Simulation summary

We ran r2SCAN with HSE06's shift on amorphous Si20C15N15H50 (1.831 g/cc) (remark: a learned potential made the glass; this method failed a lab check: refractive index) and found that its optical constant n at 633 nm is 1.853. We ran r2SCAN with HSE06's shift on amorphous Si30N38H32 (2.522 g/cc) (remark: a learned potential made the glass; this method failed a lab check: refractive index) and found that its optical constant n at 633 nm is 1.983. When amorphous 92.3SiO2·2.6B2O3·5.1ZrO2 is calculated with r2SCAN with HSE06's shift (remark: a learned potential made the glass), the optical constant n at 633 nm is 1.493. When amorphous 55ZnO·30GeO2·15SnO2 is calculated with r2SCAN with HSE06's shift (remark: a learned potential made the glass), the optical constant n at 633 nm is 1.931. We ran r2SCAN with HSE06's shift on amorphous Si63H37 (2.067 g/cc) (remark: a learned potential made the glass; this method failed a lab check: refractive index) and found that its optical constant n at 633 nm is 3.544. When amorphous Si5B5C90 (3.424 g/cc) is calculated with r2SCAN with HSE06's shift (remark: a learned potential made the glass; this method failed a lab check: refractive index), the optical constant n at 633 nm is 2.828. When amorphous Si17C19N18H46 (2.296 g/cc) is calculated with r2SCAN with HSE06's shift (remark: a learned potential made the glass; this method failed a lab check: refractive index), the optical constant n at 633 nm is 1.953. When amorphous 73.3Al2O3·17.1La2O3·9.5SiO2 is calculated with r2SCAN with HSE06's shift (remark: a learned potential made the glass), the optical constant n at 633 nm is 1.730. When amorphous Si70B25Zr5 oxide is calculated with r2SCAN with HSE06's shift (remark: a learned potential made the glass), the optical constant n at 633 nm is 1.486. We ran r2SCAN with HSE06's shift on amorphous Si29B26C21N24 (2.525 g/cc) (remark: a learned potential made the glass; this method failed a lab check: refractive index) and found that its optical constant n at 633 nm is 2.755. When amorphous 59ZnO·21GeO2·14HfO2·6SnO2 is calculated with r2SCAN with HSE06's shift (remark: a learned potential made the glass), the optical constant n at 633 nm is 1.955. We ran r2SCAN with HSE06's shift on amorphous Si9B25C56N10 (3.165 g/cc) (remark: a learned potential made the glass; this method failed a lab check: refractive index) and found that its optical constant n at 633 nm is 2.292. When amorphous Si38C27H35 (2.361 g/cc) is calculated with r2SCAN with HSE06's shift (remark: a learned potential made the glass; this method failed a lab check: refractive index), the optical constant n at 633 nm is 2.547. When amorphous Si20C40H40 (at.%, 2.395 g/cc) is calculated with r2SCAN with HSE06's shift (remark: a learned potential made the glass; this method failed a lab check: refractive index), the optical constant n at 633 nm is 2.304. When amorphous 88.9ZnO·11.1Ga2O3 is calculated with r2SCAN with HSE06's shift (remark: a learned potential made the glass), the optical constant n at 633 nm is 2.019. We ran r2SCAN with HSE06's shift on amorphous Si36N37H27 (2.754 g/cc) (remark: a learned potential made the glass; this method failed a lab check: refractive index) and found that its optical constant n at 633 nm is 2.169. We ran r2SCAN with HSE06's shift on amorphous B10C80N10 (3.281 g/cc) (remark: a learned potential made the glass; this method failed a lab check: refractive index) and found that its optical constant n at 633 nm is 2.626. We ran r2SCAN with HSE06's shift on amorphous Si0.72La0.28O1.471N0.26 (remark: a learned potential made the glass) and found that its optical constant n at 633 nm is 1.739. When amorphous Si49C33N18 (2.847 g/cc) is calculated with r2SCAN with HSE06's shift (remark: a learned potential made the glass; this method failed a lab check: refractive index), the optical constant n at 633 nm is 2.649. We ran r2SCAN with HSE06's shift on amorphous Si13B22C40N25 (3.021 g/cc) (remark: a learned potential made the glass; this method failed a lab check: refractive index) and found that its optical constant n at 633 nm is 2.936. We ran r2SCAN with HSE06's shift on amorphous Ga83Hf17 oxide (remark: a learned potential made the glass) and found that its optical constant n at 633 nm is 1.912. We ran r2SCAN with HSE06's shift on amorphous Si0.76La0.24O1.253N0.418 (remark: a learned potential made the glass) and found that its optical constant n at 633 nm is 1.808. We ran r2SCAN with HSE06's shift on amorphous Si15B22N31H32 (1.967 g/cc) (remark: a learned potential made the glass; this method failed a lab check: refractive index) and found that its optical constant n at 633 nm is 1.888. We ran r2SCAN with HSE06's shift on amorphous 81SiO2·10.1B2O3·8.9La2O3 (remark: a learned potential made the glass) and found that its optical constant n at 633 nm is 1.557.